compound & symmetry & system & functional & remark & result \\
\hline
GeSi3O8 & Immm & at 8 GPa & MACE-MPA-0 (machine-learned potential) & - & volume 8.2 Å³/atom \\
HfSSe & - & 2D form, in-plane εxx = εyy = +0.8% & PBEsol & - & energy relative to the unstrained cell 1.303 meV/atom; mean in-plane stress, positive in tension 0.729 N/m \\
HfZrS2Se2 & P3m1, #156 & - & PBE+D3(BJ) & - & hole mass (harmonic mean over directions) 0.334 m_e \\
Ta6AgAl & Pm-3, #200 & under biaxial strain of +0.75% in the (001) plane & EAM (force field) & - & energy relative to the unstrained cell 1.996 meV/atom; mean in-plane stress, positive in tension 2.268 GPa \\
HfNb3N4 & Pmm2, #25 & under biaxial strain of -0.75% in the (010) plane & LDA & - & density of states within about 0.2 eV of the Fermi level 0.358 states/eV per atom \\
Cr3Co3Ir2 & P-6m2, #187 & - & LDA & - & volume 11.2 Å³/atom \\
RuMn & Cmmm, #65 & - & WC & not the ground state & magnetic moment 1.51 μB/atom \\
CaCo2PAs & I4mm & - & MACE-MPA-0 (machine-learned potential) & doubtful: it relaxed to a cell whose proportions differ from the given one's by over 8% & bulk modulus 60 GPa \\
Fe2Mn & I4/mmm, #139 & - & LAK & doubtful: it relaxed to a cell whose proportions differ from the given one's by over 8% & volume 13.9 Å³/atom \\
ScZnInO4 & R3m, #160 & - & LDA & - & electron effective mass 0.26 m_e \\
CoNi2Pd2 & R3m, #160 & - & PBEsol & - & formation energy 0.08 eV/atom \\
PbFe2SnO6 & R3, #146 & [1-100]–[11-20] shear strain: +4.5% & PBE & - & mean distance to the nearest neighbour 2.017 Å; shortest distance from Pb to its first shell of neighbours 2.441 Å; longest distance from Pb to its first shell of neighbours 2.644 Å \\
MgZn2O3 & P63mc, #186 & - & PBE & doubtful: it includes the strain energy of another functional's geometry & formation energy -1.81 eV/atom \\
Al7GaN4P4 & Pm, #6 & [010]–[001] shear strain: +4.5% & revTPSS & - & calculated band gap 0.00 eV \\
CuSn4 & Ccce & - & PBE & - & lattice constant a 6.452 Å; lattice constant b 11.89 Å; lattice constant c 6.388 Å; density 7.296 g/cm³; mean distance to the nearest neighbour 2.795 Å; shortest distance from Sn to its first shell of neighbours 2.795 Å \\
HfZr3N4 & P-6m2 & - & PET-OMat-S (machine-learned potential) & - & shear modulus (Hill average) 140.1 GPa; Young's modulus (Hill average) 350.3 GPa; energy relative to the P-3m1 order with 25% unlike pairs -0.077 meV/atom; Poisson's ratio (Hill average) 0.251; longitudinal speed of sound in a polycrystal 6.933 km/s; transverse speed of sound in a polycrystal 3.999 km/s \\